First-principles data

Within PBEsol on HSE06 geometries, a vacant Y site adjacent to a substitutional N impurity at the O site in cubic yttrium oxide (charge +1, spin 1/2, on the Y site with 6 O at a mean 2.28 Å, about C1 symmetry, nucleus: Y with 6 O at 2.16 to 2.80 Å, 3.72 Å from the atom with the most spin) (remark: the isotropic part lacks core polarization) is found to have an A_iso(⁸⁹Y) of -1.34 MHz and an anisotropic ⁸⁹Y hyperfine parameter b (A∥ = a + 2b) of -0.28 MHz.